Q: What does r2SCAN+rVV10 give for the ligand transfer F* + BBr3 → Br* + BFBr2, which hands Br to a top Li atom (originally bonded to 5 F) on LiF(100) (1.18 nm² surface cell)?
A: The zero-point correction to the adsorption energy before reaction is 0.02 eV and the zero-point correction to the reaction energy (from the separated reactants to the separated products) is 0.02 eV.

Task: estimate the r2SCAN+rVV10 result for the etch step (*N)2(*NH)SiBr + H2O(g) → (*N)2(*NH)Si(OH) + HBr(g) (H2O replacing Br) on β-Si₃N₄(0001) with surface group densities of 6.0 nm⁻² for NH₂ and 6.0 nm⁻² for NH (1.50 nm² surface cell).
Answer: zero-point correction to the adsorption energy before reaction 0.1 eV and zero-point correction to the reaction energy (from the separated reactants to the separated products) -0.05 eV

Task: estimate the r2SCAN+rVV10 result for the reaction SiH2(NEt2)2 → SiH2(NEt2)* + NEt2* (dissociative adsorption) on clean buckled-dimer Ge(100)-p(2×2) (1.28 nm² surface cell).
Answer: zero-point correction to the adsorption energy before reaction 0.02 eV and zero-point correction to the reaction energy (from the separated reactants to the product) -0.02 eV

Q: What does r2SCAN+rVV10 give for the reaction Mg-O-H* + ZrCl4 → Mg-O-ZrCl3* + HCl (next cycle's ligand exchange; following O-H* + MgCp2 → O-Mg(C5H5)* + CpH and then O-Mg(C5H5)* + H2O → O-Mg(OH)* + CpH; the grafted Mg is bonded to two O and one OH of the surface) on α-cristobalite SiO₂(101) with a single-silanol surface concentration of 4.9 × 10¹⁴ cm⁻² (1.63 nm² supercell) (remark: includes a rearrangement of the surface; other bonds change too; the reference surface relaxed to a lower form; the starting fragment isn't quite the equation's; the surface rearranged as it relaxed)?
A: The zero-point correction to the adsorption energy before reaction is -0.05 eV.